{"formula": "B6Co12Y", "sg": "R-3m, no. 166", "xc": "DFT (PBE)", "volume per atom [Å3/atom]": 9.9}
{"formula": "PtSiZr", "sg": "Pnma, no. 62", "case": "+1.5% biaxial strain in the (001) plane", "xc": "DFT (PBEsol)", "frequency of the lowest Γ-point optical mode (negative values denote imaginary frequencies) [cm-1]": 73.81}